{"formula": "wurtzite-type AlN with zinc substituted on 16.7% and zirconium on 16.7% of the cation sites", "case": "stress-free, one quasi-random Al32Zn8Zr8N48 cell, uniform polarization reversal through the layered hexagonal structure", "xc": "r²SCAN+rVV10", "remark": "not checked against measurements", "switching barrier E_b [meV per formula unit]": 168.9, "energy difference between the reversed and initial states at fixed dopant positions [meV per formula unit]": -8.1, "spontaneous polarization P_s (half the switched charge along c) [μC/cm²]": 119.0}
{"formula": "wurtzite GaN with 33.3% Sc on the cation sublattice", "case": "(0001) film at -3% biaxial strain, one quasi-random Ga32Sc16N48 cell, uniform polarization reversal through the layered hexagonal structure", "xc": "r²SCAN+rVV10", "remark": "not checked against measurements", "switching barrier E_b [meV per formula unit]": 511.6, "energy difference between the reversed and initial states at fixed dopant positions [meV per formula unit]": 1.0}
{"formula": "polar orthorhombic (Pca21) HfO2 with Zr on 75% of the cation sites, with the dopants filling adjacent cation planes in turn, normal to the polar phase's a axis", "case": "stress-free, Zr24Hf8O64 cell, lowest unconstrained path found for polarization reversal in 32 formula units", "xc": "HSE06 on r²SCAN+rVV10 geometries", "remark": "not checked against measurements", "switching barrier E_b [meV per formula unit]": 48.3}
{"formula": "polar orthorhombic (Pca21) HfO2 with Ga on 12.5% of the cation sites and Ta on 12.5% of the cation sites", "case": "stress-free, one quasi-random Hf24Ga4Ta4O64 cell, uniform polarization reversal through the tetragonal structure", "xc": "r²SCAN+rVV10", "remark": "not checked against measurements; the tetragonal structure is distorted", "switching barrier E_b [meV per formula unit]": 24.8, "energy difference between the reversed and initial states at fixed dopant positions [meV per formula unit]": -7.2, "spontaneous polarization P_s (half the switched charge along c) [μC/cm²]": 44.2}